Crystal; Symmetry; System; Method; Electron affinity [eV]
InAl3BAs5(11-20) surface; R3m, No. 160; 3.9 Å thick; r²SCAN; 3.7